Simulation summary

NiSb2 in Pa-3 by BEEF-vdW → calculated VBM–CBM gap 0.00 eV